Calculated properties

crystal, space group, system, theory, remark, result
theta-Al2O3, -, "aluminum-site vacancy, charge -1, spin 1, on the Al site with 4 O at a mean 1.77 Å, about C2h symmetry, nucleus: Al with 4 O at 1.74 to 1.81 Å, 3.36 Å from the atom with the most spin, mean of 4 alike", HSE, -, ²⁷Al quadrupolar coupling constant 7.68 MHz; η_EFG 0.49; net unpaired spin inside the atomic Voronoi polyhedron 0.000 electrons
wurtzite AlN, P63mc, "P on N's site, charge +3, spin 1/2, about C1 symmetry, nucleus: Al with 4 N at 1.87 to 1.91 Å, 4.98 Å from the atom with the most spin", HSE, "a lower, rearranged state exists; the sign means little, as η is near 1", ²⁷Al quadrupolar coupling constant 3.41 MHz; η_EFG 0.99